Calculated properties

We ran r2SCAN on Li3TaSSe3 (space group R3m) (remark: doubtful) and found that its electron band mass is 1.71 m0.
We ran PBEsol on Nb6PdAu (space group Pm-3) and found that its formation energy from the elements is -0.15 eV per atom.
We ran PBEsol on InAl2PAs2 (space group I-4m2) (pressurized to 3 GPa) and found that its average volume per atom is 22.7 A^3/atom.
We ran vdW-DF-cx on Mo6CuAl (space group Pm-3) and found that its average volume per atom is 14.8 A^3/atom.
When Ti2TaMo3 (space group P4mm) is calculated with r2SCAN, the ρλ product along [001] is 18.86 10⁻¹⁶ Ω m².
We ran HSE06 on Zr2Rh2BiSb (space group P-4m2) and found that its theoretical band gap Eg is 1.43 eV.
When Cd4ZnSTe4 (space group R3m) ((11-20) plane strained biaxially by -1.5%, remaining dimensions unchanged) is calculated with PBEsol (remark: without LO-TO splitting), the top zone-centre optical mode is 278 1/cm.
We ran PBEsol on Ca2FeAgO6 (space group R-3) and found that its formation energy from the elements is -1.64 eV per atom.
We ran PBEsol on CsSrBiBr6 (space group P312) and found that its theoretical direct band gap is 3.624 eV.
When Ca6InGaO2 (space group Fm-3m) (pressurized to 4 GPa) is calculated with MACE-MPA-0 (machine-learned potential), the average volume per atom is 21.5 A^3/atom.
When Sr3Al2O6 (space group I4/mmm) is calculated with PET-OMAD-S+D3(BJ) (machine-learned potential), the incompressibility is 136 GPa.
We ran MACE-MPA-0 (machine-learned potential) on Ta2V3Cr (space group R-3m) (cell parameters taken from Zr2V3Cr) (remark: doubtful: it relaxed to a cell whose proportions differ from the given one's by over 8%; without LO-TO splitting) and found that its top zone-centre optical mode is 241 1/cm.
We ran MACE-MPA-0 (machine-learned potential) on TaVSn (space group Imma) and found that its shear modulus (VRH average) is 69.10 GPa, its Hill-averaged Young's modulus is 183.5 GPa, its ν (Hill average) is 0.328, its polycrystalline longitudinal elastic wave velocity vl is 4.969 km/s, its transverse elastic wave velocity in the polycrystal is 2.513 km/s and its Debye temperature derived from elastic moduli is 321.6 K.
When Mn2Co3Al (space group Cmmm) (+0.75% biaxial strain in the (100) plane) is calculated with PBEsol, the theoretical band gap Eg is 0.00 eV.
When MgAuZn2Se4 (space group I-42m) (+1.2% equibiaxial strain in (001)) is calculated with HSE06 (remark: without LO-TO splitting), the top zone-centre optical mode is 270 1/cm.
When Li3P (space group Pm-3n) is calculated with M06-HF, the theoretical band gap Eg is 5.44 eV.
We ran r2SCAN on InAl2Sb3 (space group Pmn21) and found that its average volume per atom is 31.3 A^3/atom.
When LuHfPd2 (space group Pm) is calculated with PBEsol, the density of states within about 0.4 eV of the Fermi energy is 0.602 states/eV per atom and the mixing enthalpy with respect to Cmcm LuPd and Cmcm HfPd is 18.40 meV atom⁻¹.
When Ag2Cu3 (space group R-3m) is calculated with HSE06, the theoretical band gap Eg is 0.00 eV.
When CuZn3Te4 (space group P-43m) is calculated with r2SCAN, the average volume per atom is 27.6 A^3/atom.
We ran PBEsol on LaAgGa2Al (space group Imm2) and found that its incompressibility is 84 GPa.
When Cu2SnCl6 (space group R3) (+1.5% equibiaxial strain in (0001)) is calculated with rVV10, the E(ε) − E(0) is 1.834 meV atom⁻¹ and the average in-plane stress (σxx + σyy)/2 (tensile > 0) is 0.801 GPa.
When Na3CdF6 (space group R3) is calculated with r2SCAN+SOC (remark: doubtful: the average over energy may be far from the value at the Fermi level itself, and can even change the other way), the density of states within about 0.2 eV of the Fermi energy is 1.032 states/eV per atom.
We ran PBEsol on SrCuZn2Sn (space group Imm2) and found that its bulk resistivity at room temperature is 18.5 micro-ohm cm.